Simulation summary

According to PBEsol on r2SCAN+rVV10 geometries, a (001) superlattice of rutile TiO2 and ZrO2 (3 and 1 cation planes in turn, stress-free, space group Imma, the ideal rutile cell's axes a ≤ b) (remark: not checked against measurements) has an average Born effective charge of Ti along the a axis of 5.77 e, an avg. Ti Born effective charge (BEC, bb component) of 5.77 e, an average Born effective charge of Ti along the c axis of 6.98 e, an average Born effective charge of Zr along the a axis of 5.82 e, an avg. Zr Born effective charge (BEC, bb component) of 5.82 e and an average Born effective charge of Zr along the c axis of 7.19 e. At the PBEsol on r2SCAN+rVV10 geometries level, Al/Mo co-substituted anatase TiO2 with 2 Al and 1 Mo on the Ti sublattice per 16 f.u. (stress-free P-4m2 cell, most stable atomic arrangement found, axes from the ideal anatase unit cell (a ≤ b)) (remark: not checked against measurements) shows an average Born effective charge of Ti along the a axis of 6.36 e, an avg. Ti Born effective charge (BEC, bb component) of 6.36 e, an average Born effective charge of Ti along the c axis of 5.51 e, an average Born effective charge of Al along the a axis of 3.97 e, an avg. Al Born effective charge (BEC, bb component) of 3.97 e and an average Born effective charge of Al along the c axis of 3.48 e. At the PBEsol on r2SCAN+rVV10 geometries level, TiO2 (anatase) ((100) film at +3% biaxial strain, space group Imma, the ideal anatase cell's axes) (remark: not checked against measurements) shows an average Born effective charge of Ti along the a axis of 6.83 e, an avg. Ti Born effective charge (BEC, bb component) of 6.10 e, an average Born effective charge of Ti along the c axis of 5.63 e, an average Born effective charge of O along the a axis of -3.41 e, an avg. O Born effective charge (BEC, bb component) of -3.05 e and an average Born effective charge of O along the c axis of -2.81 e. According to PBEsol on r2SCAN+rVV10 geometries, rutile TiO2 with 1 Sr for Ti and 1 O vacancy in 8 formula units (lowest arrangement found, stress-free, space group Cm, the ideal rutile cell's axes a ≤ b) (remark: not checked against measurements) has an average Born effective charge of Ti along the a axis of 5.00 e, an avg. Ti Born effective charge (BEC, bb component) of 5.00 e, an average Born effective charge of Ti along the c axis of 5.78 e, an average Born effective charge of Sr along the a axis of 2.63 e, an avg. Sr Born effective charge (BEC, bb component) of 2.63 e and an average Born effective charge of Sr along the c axis of 2.82 e. According to PBEsol on r2SCAN+rVV10 geometries, a (001) superlattice of perovskite SrTiO3 and BaZrO3 (1 and 1 cation planes in turn, stress-free, space group Pc, pseudocubic axes a ≤ b) (remark: not checked against measurements) has an average Born effective charge of Ti along the a axis of 5.58 e, an avg. Ti Born effective charge (BEC, bb component) of 5.58 e, an average Born effective charge of Ti along the c axis of 6.11 e, an average Born effective charge of Zr along the a axis of 6.10 e, an avg. Zr Born effective charge (BEC, bb component) of 6.10 e and an average Born effective charge of Zr along the c axis of 6.53 e. According to PBEsol on r2SCAN+rVV10 geometries, rutile TiO2 with 1 Ge for Ti in 8 formula units ((110) film at +2% biaxial strain, space group C2/m, the ideal rutile cell's axes a ≤ b) (remark: not checked against measurements; for one orientation of the dopants) has an average Born effective charge of Ti along the a axis of 5.87 e, an avg. Ti Born effective charge (BEC, bb component) of 5.87 e, an average Born effective charge of Ti along the c axis of 7.22 e, an average Born effective charge of Ge along the a axis of 4.87 e, an avg. Ge Born effective charge (BEC, bb component) of 4.87 e and an average Born effective charge of Ge along the c axis of 5.31 e. At the PBEsol on r2SCAN+rVV10 geometries level, anatase TiO2 with 2 Sb for Ti and 2 N for O in 8 formula units (lowest arrangement found, stress-free, space group Pmm2, the ideal anatase cell's axes a ≤ b) (remark: not checked against measurements) shows an average Born effective charge of Ti along the a axis of 6.44 e, an avg. Ti Born effective charge (BEC, bb component) of 6.14 e, an average Born effective charge of Ti along the c axis of 5.69 e, an average Born effective charge of Sb along the a axis of 4.81 e, an avg. Sb Born effective charge (BEC, bb component) of 4.86 e and an average Born effective charge of Sb along the c axis of 5.22 e. At the PBEsol on r2SCAN+rVV10 geometries level, (Mg, La) co-substituted perovskite CaTiO3 (1 Mg on Ti sites and 2 La on Ca sites per 8 formula units) (stress-free P1 cell, most stable ordering found, pseudocubic frame with a ≤ b ≤ c) (remark: not checked against measurements) shows an average Born effective charge of Ti along the a axis of 6.43 e, an avg. Ti Born effective charge (BEC, bb component) of 6.31 e, an average Born effective charge of Ti along the c axis of 6.28 e, an average Born effective charge of Mg along the a axis of 2.56 e, an avg. Mg Born effective charge (BEC, bb component) of 2.50 e and an average Born effective charge of Mg along the c axis of 2.62 e. At the PBEsol on r2SCAN+rVV10 geometries level, rutile TiO2 with 2 La for Ti and 1 O vacancy in 8 formula units (lowest arrangement found, (001) film at +2% biaxial strain, space group P1, the ideal rutile cell's axes a ≤ b) (remark: not checked against measurements; the rutile cell is partly reconstructed) shows an average Born effective charge of Ti along the a axis of 4.71 e, an avg. Ti Born effective charge (BEC, bb component) of 4.81 e, an average Born effective charge of Ti along the c axis of 5.70 e, an average Born effective charge of La along the a axis of 4.17 e, an avg. La Born effective charge (BEC, bb component) of 4.43 e and an average Born effective charge of La along the c axis of 4.55 e. At the PBEsol on r2SCAN+rVV10 geometries level, rutile TiO2 with 1 Sr for Ti and 2 Ta for Ti in 8 formula units (lowest arrangement found, stress-free, space group Cm, the ideal rutile cell's axes a ≤ b) (remark: not checked against measurements) shows an average Born effective charge of Ti along the a axis of 5.05 e, an avg. Ti Born effective charge (BEC, bb component) of 5.05 e, an average Born effective charge of Ti along the c axis of 6.15 e, an average Born effective charge of Ta along the a axis of 6.50 e, an avg. Ta Born effective charge (BEC, bb component) of 6.50 e and an average Born effective charge of Ta along the c axis of 8.08 e. According to PBEsol on r2SCAN+rVV10 geometries, a periodic (101) heterostructure of rutile-structured TiO2 and ZrO2 (1/1 periodicity in cation planes, stress-free cell of Pc symmetry, with a, b and c following the ideal rutile axes) (remark: not checked against measurements) has an average Born effective charge of Ti along the a axis of 5.59 e, an avg. Ti Born effective charge (BEC, bb component) of 5.85 e, an average Born effective charge of Ti along the c axis of 6.46 e, an average Born effective charge of Zr along the a axis of 5.54 e, an avg. Zr Born effective charge (BEC, bb component) of 5.74 e and an average Born effective charge of Zr along the c axis of 7.05 e. According to PBEsol on r2SCAN+rVV10 geometries, perovskite-phase BaTiO3 with Zr occupying 7 of the Ti sites in 8 formula units (one quasirandom arrangement, vanishing stress tensor, sp. gr. P1, pseudocubic directions labeled so that a ≤ b ≤ c) (remark: not checked against measurements; its symmetry isn't settled) has an average Born effective charge of Ti along the a axis of 6.25 e, an avg. Ti Born effective charge (BEC, bb component) of 6.25 e, an average Born effective charge of Ti along the c axis of 6.26 e, an average Born effective charge of O along the a axis of -2.98 e, an avg. O Born effective charge (BEC, bb component) of -2.98 e and an average Born effective charge of O along the c axis of -2.98 e. At the PBEsol on r2SCAN+rVV10 geometries level, anatase-phase TiO2 with 1 Mg substituted for Ti and 2 H inserted interstitially in a cell of 8 formula units (most stable arrangement identified, P1 cell fully relaxed at 0 GPa, ideal anatase axis convention with a ≤ b) (remark: not checked against measurements) shows an average Born effective charge of Ti along the a axis of 6.30 e, an avg. Ti Born effective charge (BEC, bb component) of 6.29 e, an average Born effective charge of Ti along the c axis of 5.12 e, an average Born effective charge of Mg along the a axis of 2.21 e, an avg. Mg Born effective charge (BEC, bb component) of 2.19 e and an average Born effective charge of Mg along the c axis of 2.53 e. At the PBEsol on r2SCAN+rVV10 geometries level, rutile-type TiO2 with 1 substitutional Al on the Ti sublattice and 1 interstitial Li per 16-formula-unit cell (energetically most favorable arrangement found, stress-free monoclinic cell (Cm), referred to ideal rutile axes with a ≤ b) (remark: not checked against measurements; the rutile cell can't hold a distortion that may lower it) shows an average Born effective charge of Ti along the a axis of 5.67 e, an avg. Ti Born effective charge (BEC, bb component) of 5.76 e, an average Born effective charge of Ti along the c axis of 7.19 e, an average Born effective charge of Al along the a axis of 4.06 e, an avg. Al Born effective charge (BEC, bb component) of 3.87 e and an average Born effective charge of Al along the c axis of 3.78 e. According to PBEsol on r2SCAN+rVV10 geometries, a (111)-stacked superlattice of perovskite-structured SrTiO3 and BaTiO3 (layers 1 and 3 cation planes thick, unstressed R3m cell, pseudo-cubic axes ordered a ≤ b ≤ c) (remark: not checked against measurements) has an average Born effective charge of Ti along the a axis of 6.44 e, an avg. Ti Born effective charge (BEC, bb component) of 6.44 e, an average Born effective charge of Ti along the c axis of 6.45 e, an average Born effective charge of O along the a axis of -3.06 e, an avg. O Born effective charge (BEC, bb component) of -3.06 e and an average Born effective charge of O along the c axis of -3.06 e. At the PBEsol on r2SCAN+rVV10 geometries level, TiO2 (anatase, 8 f.u. cell, 2 Si in place of Ti) (stress-free C2/m structure, one SQS configuration, indexed on the ideal anatase cell with a ≤ b) (remark: not checked against measurements) shows an average Born effective charge of Ti along the a axis of 5.87 e, an avg. Ti Born effective charge (BEC, bb component) of 6.05 e, an average Born effective charge of Ti along the c axis of 5.42 e, an average Born effective charge of Si along the a axis of 4.87 e, an avg. Si Born effective charge (BEC, bb component) of 4.85 e and an average Born effective charge of Si along the c axis of 4.42 e. According to PBEsol on r2SCAN+rVV10 geometries, a periodic (100) heterostructure of rutile-structured TiO2 and GeO2 (2 and 2 cation planes in turn, stress-free, space group Pmn21, the ideal rutile cell's axes) (remark: not checked against measurements) has an average Born effective charge of Ti along the a axis of 4.75 e, an avg. Ti Born effective charge (BEC, bb component) of 5.28 e, an average Born effective charge of Ti along the c axis of 7.66 e, an average Born effective charge of Ge along the a axis of 5.10 e, an avg. Ge Born effective charge (BEC, bb component) of 4.62 e and an average Born effective charge of Ge along the c axis of 4.45 e. At the PBEsol on r2SCAN+rVV10 geometries level, anatase-phase TiO2 with 1 La substituted for Ti and 1 H inserted interstitially in a cell of 16 formula units (minimum-energy configuration among those sampled, fully optimized, Pm symmetry, axes as in undistorted anatase, ordered a ≤ b) (remark: not checked against measurements) shows an average Born effective charge of Ti along the a axis of 6.26 e, an avg. Ti Born effective charge (BEC, bb component) of 6.19 e, an average Born effective charge of Ti along the c axis of 5.45 e, an average Born effective charge of La along the a axis of 4.55 e, an avg. La Born effective charge (BEC, bb component) of 4.13 e and an average Born effective charge of La along the c axis of 4.80 e. At the PBEsol on r2SCAN+rVV10 geometries level, rutile-type TiO2 ((111) layer strained 25% of the way to a lattice match with WO2, symmetry C2/c, ideal rutile parent-cell axes, a ≤ b) (remark: not checked against measurements) shows an average Born effective charge of Ti along the a axis of 6.01 e, an avg. Ti Born effective charge (BEC, bb component) of 6.01 e, an average Born effective charge of Ti along the c axis of 7.57 e, an average Born effective charge of O along the a axis of -3.01 e, an avg. O Born effective charge (BEC, bb component) of -3.01 e and an average Born effective charge of O along the c axis of -3.78 e. According to PBEsol on r2SCAN+rVV10 geometries, perovskite SrTiO3 with 1 Ca for Sr in 8 formula units (stress-free, space group P1, pseudocubic axes a ≤ b ≤ c) (remark: not checked against measurements) has an average Born effective charge of Ti along the a axis of 7.06 e, an avg. Ti Born effective charge (BEC, bb component) of 7.05 e, an average Born effective charge of Ti along the c axis of 7.23 e, an average Born effective charge of O along the a axis of -3.19 e, an avg. O Born effective charge (BEC, bb component) of -3.19 e and an average Born effective charge of O along the c axis of -3.27 e. At the PBEsol on r2SCAN+rVV10 geometries level, rutile TiO2 with 2 Dy_Ti and 1 V_O per 8-f.u. cell (lowest-energy ordering found, stress-free Imm2 structure, ideal rutile setting with a ≤ b) (remark: not checked against measurements) shows an average Born effective charge of Ti along the a axis of 5.17 e, an avg. Ti Born effective charge (BEC, bb component) of 5.17 e, an average Born effective charge of Ti along the c axis of 5.91 e, an average Born effective charge of Dy along the a axis of 4.10 e, an avg. Dy Born effective charge (BEC, bb component) of 4.10 e and an average Born effective charge of Dy along the c axis of 4.83 e. According to PBEsol on r2SCAN+rVV10 geometries, a (111)-stacked superlattice of perovskite-structured SrTiO3 and LaAlO3 (3 cation planes alternating with 1, at zero stress, P1 space group, pseudo-cubic axes ordered a ≤ b ≤ c) (remark: not checked against measurements) has an average Born effective charge of Ti along the a axis of 6.37 e, an avg. Ti Born effective charge (BEC, bb component) of 6.41 e, an average Born effective charge of Ti along the c axis of 6.38 e, an average Born effective charge of Al along the a axis of 3.98 e, an avg. Al Born effective charge (BEC, bb component) of 3.97 e and an average Born effective charge of Al along the c axis of 3.99 e. At the PBEsol on r2SCAN+rVV10 geometries level, TiO2:Hf (rutile, 1 Hf_Ti in 8 f.u.) (C2/m film in (001) orientation, epitaxial strain η = -2%, ideal rutile axes labeled so that a ≤ b) (remark: not checked against measurements) shows an average Born effective charge of Ti along the a axis of 6.29 e, an avg. Ti Born effective charge (BEC, bb component) of 6.29 e, an average Born effective charge of Ti along the c axis of 7.36 e, an average Born effective charge of Hf along the a axis of 6.03 e, an avg. Hf Born effective charge (BEC, bb component) of 6.03 e and an average Born effective charge of Hf along the c axis of 6.99 e. According to PBEsol on r2SCAN+rVV10 geometries, anatase TiO2 with 1 Ga for Ti and 1 interstitial Li in 8 formula units (lowest arrangement found, stress-free, space group P222, the ideal anatase cell's axes a ≤ b) (remark: not checked against measurements) has an average Born effective charge of Ti along the a axis of 6.39 e, an avg. Ti Born effective charge (BEC, bb component) of 6.39 e, an average Born effective charge of Ti along the c axis of 5.49 e, an average Born effective charge of Ga along the a axis of 3.82 e, an avg. Ga Born effective charge (BEC, bb component) of 3.82 e and an average Born effective charge of Ga along the c axis of 3.92 e.